DFT-PBEsol gives a neutral Sn vacancy in MgSnP2 [I-42d] (32-atom cell, from the pure elements) (remark: doubtful: it includes the strain energy of another functional's geometry) a formation enthalpy of 5.26 eV.

DFT-r2SCAN gives the neutral point defect Al_Ta (site 1 of 3) in TiTa3Al2C2 [P3m1, #156] (pure-element reservoirs, 32-atom supercell) (remark: doubtful) a formation enthalpy of 1.90 eV.

PET-OMat-S (machine-learned potential) gives the neutral point defect Ge_i in Ge2InSbSe5 [P3m1, #156] (pure-element reservoirs, 36-atom supercell) (remark: doubtful: it includes the strain energy of another functional's geometry) a formation enthalpy of 0.46 eV.

DFT-PBEsol gives a neutral Y vacancy in YTh3 [Pm-3m] (32-atom cell, Th-rich) (remark: doubtful) a formation enthalpy of 2.20 eV.

MACE-MPA-0 (machine-learned potential) gives the neutral point defect Nb_Ta in TiTaNbC3 [P2/m, #10] (pure-element reservoirs, 24-atom supercell) a formation enthalpy of 0.30 eV.

rVV10 predicts that the neutral point defect Sb_Ge in a sheet of GeSb2Se2Te2 (pure-element reservoirs, 28-atom supercell) has a formation enthalpy of 0.13 eV.

MACE-MPA-0 (machine-learned potential) gives the neutral point defect V_S (next to 3 W) in NbWS4 [P-6m2, #187] (pure-element reservoirs, 24-atom supercell) (remark: doubtful: it includes the strain energy of another functional's geometry) a formation enthalpy of 2.98 eV.

DFT-r2SCAN gives the neutral point defect C_i in TiWAl6 [P4/mmm, #123] (pure-element reservoirs, 32-atom supercell) (remark: doubtful: it includes the strain energy of another functional's geometry) a formation enthalpy of 1.31 eV.

DFT (LDA) gives a neutral Nb vacancy in a sheet of NbS2 (36-atom cell, S-rich) (remark: doubtful) a formation enthalpy of 1.44 eV.

vdW-DF-cx predicts that a neutral As vacancy (site 2 of 6) in GaAlAs2 [Cm] (36-atom cell, from the pure elements) (remark: doubtful: it includes the strain energy of another functional's geometry) has a formation enthalpy of 3.46 eV.

MACE-MPA-0 (machine-learned potential) gives a neutral Si vacancy (site 2 of 2) in PdNiSi2 [Pmn21] (32-atom cell, from the pure elements) a formation enthalpy of 1.39 eV.

DFT-PBEsol gives the neutral point defect V_Ge (site 3 of 4) in GeSi2 [P3m1, #156] (germanium-rich, 48 atoms/cell) (remark: doubtful: it includes the strain energy of another functional's geometry) a formation enthalpy of 2.93 eV.

DFT-r2SCAN predicts that the neutral point defect Zr_Ti (5-fold site) in Pb3ZrTi2O9 [Pm, #6] (pure-element reservoirs, 30-atom supercell) has a formation enthalpy of -0.75 eV.

WC gives the neutral point defect V_N (next to 3 In and 3 Sc) in ScInN2 [R-3m, #166] (pure-element reservoirs, 32-atom supercell) (remark: doubtful: it includes the strain energy of another functional's geometry) a formation enthalpy of 2.86 eV.

DFT-PBE gives the neutral point defect Cu_Ir in IrCuAl2 [Cmme, #67] (pure-element reservoirs, 32-atom supercell) a formation enthalpy of 2.76 eV.

SevenNet-0 (machine-learned potential) predicts that the neutral point defect V_C (next to 6 Ta) in Ta2NbC3 [P-3m1, #164] (pure-element reservoirs, 24-atom supercell) has a formation enthalpy of 0.69 eV.

DFT-PBEsol predicts that the neutral point defect V_Si (site 2 of 5) in SnSi5 [P-3m1, #164] (silicon-rich, 36 atoms/cell) has a formation enthalpy of 1.21 eV.

LAK gives the neutral point defect C_i in WMo3N4 [P-3m1, #164] (pure-element reservoirs, 32-atom supercell) (remark: doubtful: it includes the strain energy of another functional's geometry) a formation enthalpy of 5.26 eV.

DFT (LDA) gives the neutral point defect V_Ge (site 1 of 6) in SiGe [P1, #1] (silicon-rich, 24 atoms/cell) (remark: doubtful: it includes the strain energy of another functional's geometry) a formation enthalpy of 3.06 eV.

PET-OMat-S (machine-learned potential) gives the neutral point defect V_As (next to 1 Al and 3 Ga) in GaAl2PAs2 [P3m1, #156] (pure-element reservoirs, 24-atom supercell) a formation enthalpy of 3.04 eV.

DFT-r2SCAN predicts that a neutral Al vacancy (site 1 of 2) in InGaAl2O6 [R3] (40-atom cell, from the pure elements) has a formation enthalpy of 12.35 eV.

MACE-MPA-0+D3(BJ) (machine-learned potential) predicts that the neutral point defect Ti_Pt in TiPtSi [Pnma, #62] (pure-element reservoirs, 24-atom supercell) has a formation enthalpy of 1.13 eV.

PET-OMat-S+D3(BJ) (machine-learned potential) gives the neutral point defect V_In (site 3 of 3) in In3Ga3PAs5 [P3m1, #156] (pure-element reservoirs, 36-atom supercell) a formation enthalpy of 2.48 eV.

DFT-PBEsol predicts that a neutral S vacancy (3-fold site) in Ge3C2S2 [P3] (28-atom cell, from the pure elements) (remark: doubtful: the cells may differ in a second way, such as a distortion that only some of them made, so their differences needn't come from the stated change) has a formation enthalpy of 0.19 eV.

DFT (LDA) gives a neutral H interstitial in NaAg2 [Fd-3m] (24-atom cell, Na-rich) (remark: doubtful: it includes the strain energy of another functional's geometry) a formation enthalpy of 0.18 eV.

PW91 gives a neutral Te vacancy in zinc-blende CdTe [F-43m] (32-atom cell, Cd-rich) (remark: doubtful: it includes the strain energy of another functional's geometry) a formation enthalpy of 0.81 eV.

MACE-MPA-0 (machine-learned potential) predicts that the neutral point defect V_S (3-fold site) in ScCuS2 [P3m1, #156] (pure-element reservoirs, 36-atom supercell) has a formation enthalpy of 2.83 eV.

PET-MAD-S 1.6 (machine-learned potential) predicts that a neutral F interstitial in Si4C3Ge [P-4m2] (32-atom cell, from the pure elements) has a formation enthalpy of -1.19 eV.

vdW-DF-C09 gives a neutral O vacancy in KPd2O3 [R-3m] (24-atom cell, from the pure elements) (remark: doubtful: it includes the strain energy of another functional's geometry) a formation enthalpy of 2.67 eV.

DFT-PBEsol predicts that the neutral point defect Si_Ge in Ni4GeSi3 [Pm, #6] (pure-element reservoirs, 32-atom supercell) (remark: doubtful: it includes the strain energy of another functional's geometry) has a formation enthalpy of -0.37 eV.

MACE-MPA-0 (machine-learned potential) gives a neutral Si vacancy (site 5 of 5) in Ge3Si5 [Pmm2] (32-atom cell, Ge-rich) a formation enthalpy of 2.73 eV.

PET-OMat-S+D3(BJ) (machine-learned potential) predicts that the neutral point defect Ga_Al (site 2 of 2) in InGaAl2N4 [P222_1, #17] (pure-element reservoirs, 32-atom supercell) has a formation enthalpy of 1.86 eV.